Computed values

Formula; System; Functional; Remark; Result
bare Cu(111); reaction SiH3(nBu) → SiH2(nBu)* + H* (SiH3(nBu) = butylsilane), 0.88 nm² cell, gas at 10 Pa; transition-state theory on optB88-vdW//r2SCAN+rVV10; "r2SCAN+rVV10 missed its lab check on sticking probabilities; no saddle was found"; log10 of the reaction probability at 250 °C 0.0
gas-phase reaction HfCp2Cl2 + Si(OH)2(OSiH3)2 → Hf(OSi(OH)(OSiH3)2)Cp2Cl + HCl; "second reactant: a molecular model of a geminal silanol; surface modeled: silica"; transition-state theory with Eckart tunneling on ωB97M-V//ωB97X-D3(BJ); "not checked against measurements; overstated, as the saddle lies below the reactants"; "log10(k∞/k_coll) at 100 °C -6.9; log10(k∞/k_coll) at 200 °C -7.3; log10(k∞/k_coll) at 300 °C -7.6; log10(k∞/k_coll) at 400 °C -7.7"
amorphous Si3N4 with 4.3 NH2 and 4.3 NH per nm²; reaction N-H* + SiHCl3 → N-SiHCl2* + HCl, 1.16 nm² cell, gas at 10 Pa; transition-state theory on optB88-vdW//r2SCAN+rVV10; "r2SCAN+rVV10 missed its lab check on sticking probabilities; its edge-sharing tetrahedra may be unusually reactive; one patch of a glass that a learned potential made; the slab has a lower form"; log10 of the reaction probability at 250 °C -1.5
gas-phase reaction RuO4 + SiF(OH)(OSiH3)2 → RuO3(OSiF(OSiH3)2)(OH); "second reactant: a molecular model of a silanol beside a fluoride; surface modeled: silica"; transition-state theory with Eckart tunneling on ωB97M-V//ωB97X-D3(BJ); not checked against measurements; "log10(k∞/k_coll) at 100 °C -22.2; log10(k∞/k_coll) at 200 °C -18.8; log10(k∞/k_coll) at 300 °C -16.6; log10(k∞/k_coll) at 400 °C -15.1"
gas-phase reaction MoO2Br2 + SiH(OSiH3)3 → MoH(O)2Br + SiBr(OSiH3)3; "second reactant: a molecular model of a hydride; surface modeled: silica"; transition-state theory with Eckart tunneling on ωB97M-V//ωB97X-D3(BJ); not checked against measurements; "log10(k∞/k_coll) at 100 °C -20.7; log10(k∞/k_coll) at 200 °C -17.8; log10(k∞/k_coll) at 300 °C -15.8; log10(k∞/k_coll) at 400 °C -14.4"
gas-phase abstraction Ta((CH3)3CN)(N(CH3)2)3 + H → Ta((CH3)3CN)(CH3NCH2)(N(CH3)2)2 + H2; -; transition-state theory with Eckart tunneling on ωB97M-V//ωB97X-D3(BJ); not checked against measurements; "log10(k∞/k_coll) at 100 °C -3.8; log10(k∞/k_coll) at 200 °C -3.4; log10(k∞/k_coll) at 300 °C -3.1; log10(k∞/k_coll) at 400 °C -2.8"
bare TiN(100); "reaction [C4H7O]* + MoCl5 → Cl* + [C4H7O]MoCl4* at a full inhibitor layer of butanal (bound by butanal → C4H7O* + ½ H2; 5.6 per nm²), 1.78 nm² cell, gas at 10 Pa"; transition-state theory on rev-vdW-DF2//r2SCAN+rVV10; "not checked against measurements; each molecule is taken to wait as the bound ion; from a constrained structure, not a true saddle; the top may be a constrained point on the way into the layer; with estimated vibrations"; log10 of the reaction probability at 400 °C -10.4
the gas-phase reaction WF6 + SiF(OH)(OSiH3)2 → W(OSiF(OSiH3)2)F5 + HF; "second reactant: a molecular model of a silanol beside a fluoride; surface modeled: silica"; transition-state theory with Eckart tunneling on ωB97M-V//ωB97X-D3(BJ); not checked against measurements; "log10(k∞/k_coll) at 100 °C -14.7; log10(k∞/k_coll) at 200 °C -13.1; log10(k∞/k_coll) at 300 °C -12.0; log10(k∞/k_coll) at 400 °C -11.2"
the gas-phase addition RuO4 + HCHO → RuO2(HCOO)(OH); -; transition-state theory with Eckart tunneling on ωB97M-V//ωB97X-D3(BJ); "not checked against measurements; spin-contaminated; part of the path wasn't followed, so the barrier may be higher; may be far slower at low pressure"; "log10(k∞/k_coll) at 100 °C -10.4; log10(k∞/k_coll) at 200 °C -9.0; log10(k∞/k_coll) at 300 °C -8.0; log10(k∞/k_coll) at 400 °C -7.2"
gas-phase abstraction Al(CH3CH(CH3)O)(CH3)2 + CH3 → Al(CH3CH(CH3)O)(CH2)(CH3) + CH4; -; transition-state theory with Eckart tunneling on ωB97M-V//ωB97X-D3(BJ); -; "log10(k∞/k_coll) at 100 °C -10.5; log10(k∞/k_coll) at 200 °C -9.4; log10(k∞/k_coll) at 300 °C -8.6; log10(k∞/k_coll) at 400 °C -8.0"
gas-phase reaction SiCl3(CH2CH2CH3) + Si(O)(OSiH3)3 → SiCl3(CH2CH2CH2) + Si(OH)(OSiH3)3; "second reactant: a molecular model of a non-bridging oxygen, which is an Si-O radical; surface modeled: silica"; transition-state theory with Eckart tunneling on ωB97M-V//ωB97X-D3(BJ); "not checked against measurements; overstated, as the saddle lies below the reactants"; "log10(k∞/k_coll) at 100 °C -5.6; log10(k∞/k_coll) at 200 °C -6.2; log10(k∞/k_coll) at 300 °C -6.5; log10(k∞/k_coll) at 400 °C -6.7"
gas-phase reaction HfCp2Cl2 + HOSiH2OSiH2OH → Hf(OSiH2OSiH2OH)CpCl2 + CpH; "path: direct proton transfer from the second OH; second reactant: a molecular model of a pair of neighbouring silanols; surface modeled: silica"; transition-state theory with Eckart tunneling on ωB97M-V//ωB97X-D3(BJ); "not checked against measurements; part of the path wasn't followed, so the barrier may be higher; a far lower saddle may exist"; "log10(k∞/k_coll) at 100 °C -13.2; log10(k∞/k_coll) at 200 °C -12.2; log10(k∞/k_coll) at 300 °C -11.5; log10(k∞/k_coll) at 400 °C -10.9"
bare Co(0001); reaction MoO2Cl2 → MoO2Cl* + Cl*, 0.84 nm² cell, gas at 10 Pa; transition-state theory on optB88-vdW//r2SCAN+rVV10; "r2SCAN+rVV10 missed its lab check on sticking probabilities; an upper limit; no saddle was found"; log10 of the reaction probability at 250 °C 0.0
gas-phase ligand exchange between MoOCl₄ and SiH(CH₃)₃ to form MoH(O)Cl₃ and SiCl(CH₃)₃; -; transition-state theory with Eckart tunneling on ωB97M-V//ωB97X-D3(BJ); not checked against measurements; "log10(k∞/k_coll) at 100 °C -11.6; log10(k∞/k_coll) at 200 °C -10.4; log10(k∞/k_coll) at 300 °C -9.5; log10(k∞/k_coll) at 400 °C -8.9"
clean (0001) facet of Ru; reaction AlEt3 → AlEt2* + Et* (AlEt3 = triethylaluminium), surface cell area 1.01 nm², p = 10 Pa; transition-state theory on rev-vdW-DF2//r2SCAN+rVV10; "this method missed its lab check on sticking probabilities; an upper limit; no saddle was found"; log10 of the reaction probability at 250 °C 0.0
the gas-phase protolysis ScCp3 + HI → ScCp2I + CpH; -; transition-state theory with Eckart tunneling on ωB97M-V//ωB97X-D3(BJ); this method missed its lab check on rates; "log10(k∞/k_coll) at 100 °C -6.4; log10(k∞/k_coll) at 200 °C -5.9; log10(k∞/k_coll) at 300 °C -5.5; log10(k∞/k_coll) at 400 °C -5.3"
gas-phase reaction CoCp(CO)2 + Si(NH2)4 → Co(NH2)(CO)2 + Si(NH2)3(cyclo[CHCHCHCHCH]); "second reactant: a molecular model of an amino group; surface modeled: silicon nitride"; transition-state theory with Eckart tunneling on ωB97M-V//ωB97X-D3(BJ); "not checked against measurements; another of the model's groups binds in the highest saddle, which may lie too low; needs a change of spin, so may be far slower"; "log10 reaction probability per collision (100 °C, triplet channel, high-pressure limit) -26.4; log10 reaction probability per collision (200 °C, triplet channel, high-pressure limit) -21.8; log10 reaction probability per collision (300 °C, triplet channel, high-pressure limit) -19.0; log10 reaction probability per collision (400 °C, triplet channel, high-pressure limit) -17.0"
amorphous Al2O3 with 7.2 OH per nm²; "reaction O-H* + MoCl5 → O-MoCl4* + HCl at a full inhibitor layer of pyrrole (bound by pyrrole + OH* → C4H4N* + H2O; 2.7 per nm²), less one molecule per cell,, 1.11 nm² cell, gas at 10 Pa"; transition-state theory on HSE06-D3(BJ)//r2SCAN+rVV10; "not checked against measurements; an unconfirmed saddle; one patch of a glass that a learned potential made; the slab has a lower form; with estimated vibrations"; log10 of the reaction probability at 400 °C 0.0
gas-phase reaction Hf(CH3O)(MeCp)2(CH3) + SiH3OH → Hf(OSiH3)(MeCp)2(CH3) + CH3OH; "second reactant: a molecular model of a lone silanol, in its smallest model; surface modeled: silica"; transition-state theory with Eckart tunneling on ωB97M-V//ωB97X-D3(BJ); "not checked against measurements; overstated, as the saddle lies below the reactants"; "log10(k∞/k_coll) at 100 °C -5.7; log10(k∞/k_coll) at 200 °C -6.0; log10(k∞/k_coll) at 300 °C -6.1; log10(k∞/k_coll) at 400 °C -6.2"
TiCl₄ + HN(CH₃)₂ → Ti(N(CH₃)₂)Cl₃ + HCl (protonolysis, gas phase); -; transition-state theory with Eckart tunneling on ωB97M-V//ωB97X-D3(BJ); this method missed its lab check on rates; "log10(k∞/k_coll) at 100 °C -11.4; log10(k∞/k_coll) at 200 °C -10.0; log10(k∞/k_coll) at 300 °C -9.1; log10(k∞/k_coll) at 400 °C -8.4"
the gas-phase oxidative addition RhCl(PF3) + CH4 → RhH(CH3)Cl(PF3); -; transition-state theory with Eckart tunneling on ωB97M-V//ωB97X-D3(BJ); "this method missed its lab check on rates; needs a change of spin, so may be far slower; may be far slower at low pressure"; "common logarithm of the limiting high-pressure reaction probability per collision via the singlet route at 100 °C -6.0; common logarithm of the limiting high-pressure reaction probability per collision via the singlet route at 200 °C -5.6; common logarithm of the limiting high-pressure reaction probability per collision via the singlet route at 300 °C -5.3; common logarithm of the limiting high-pressure reaction probability per collision via the singlet route at 400 °C -5.0"
gas-phase reaction MoCl5 + Si(NH2)4 → Mo(NH2)Cl4 + SiCl(NH2)3; "second reactant: a molecular model of an amino group; surface modeled: silicon nitride"; transition-state theory with Eckart tunneling on ωB97M-V//ωB97X-D3(BJ); "not checked against measurements; a lower saddle may exist; overstated, as the saddle lies below the reactants"; "log10(k∞/k_coll) at 100 °C -6.2; log10(k∞/k_coll) at 200 °C -6.3; log10(k∞/k_coll) at 300 °C -6.4; log10(k∞/k_coll) at 400 °C -6.4"
gas-phase abstraction Ru(CH2CHCHCH2)(PhEt) + OH → Ru(cyclo[C(CHCH3)CHCHCHCHCH])(CH2CHCHCH2) + H2O; PhEt: ethylbenzene; transition-state theory with Eckart tunneling on ωB97M-V//ωB97X-D3(BJ); "not checked against measurements; in ωB97M-V at 300 °C it's limited by collisions, so only an upper bound; overstated, as the saddle lies below the reactants"; "log10(k∞/k_coll) at 100 °C 0.0; log10(k∞/k_coll) at 200 °C 0.0; log10(k∞/k_coll) at 300 °C -0.2; log10(k∞/k_coll) at 400 °C -0.4"
bare C54-TiSi2(001); reaction MoCp2H2 → MoH(C5H5)2* + H* (MoCp2H2 = bis(cyclopentadienyl)dihydridomolybdenum), 1.57 nm² cell, gas at 10 Pa; transition-state theory on rev-vdW-DF2//r2SCAN+rVV10; "this method missed its lab check on sticking probabilities; a higher saddle may lie on the way; the slab has a lower form"; log10 of the reaction probability at 250 °C 0.0